{"compound": "TiMo3STe7", "space_group": "Pm, monoclinic", "system": "neutral Mo_Te (site 4 of 7), 24-site supercell", "method": "DFT-r2SCAN", "electronic density of states near the Fermi level (within about 0.4 eV) [states/eV per atom]": 0.520}